Calculated properties

## Sr2HfSnO6 (C2/m)
TPSS results
remark: doubtful
hole mass (harmonic mean over directions): 2.071 m_e

## SnGe7Se8 (Cm), (001) in-plane biaxial strain of +1.6%
rVV10 results
hole mass (harmonic mean over directions): 0.509 m_e
energy relative to the unstrained cell: 3.217 meV/atom
mean in-plane stress, positive in tension: 1.214 GPa

## cubic perovskite CsZnF3
SCAN results
remark: doubtful
hole mass (harmonic mean over directions): 1.220 m_e

## Bi4S3Te3 (R3m), +2% strain applied along the [1-100] axis
PBE+D3(BJ) results
remark: doubtful: the gap is so narrow that the bands may be inverted
hole mass (harmonic mean over directions): 0.477 m_e

## zincblende AlN, (111) in-plane biaxial strain of -2%
WC results
hole mass (harmonic mean over directions): 0.665 m_e

## MgCd2Se3 (P21), -0.5% strain applied along the [010] axis
mBJ results
hole mass (harmonic mean over directions): 0.589 m_e

## Y2Al5BN8 (P3m1), at 3 GPa
vdW-DF-C09 results
hole mass (harmonic mean over directions): 0.849 m_e

## YScAlN3 (Amm2)
PBE results
remark: doubtful
hole mass (harmonic mean over directions): 0.393 m_e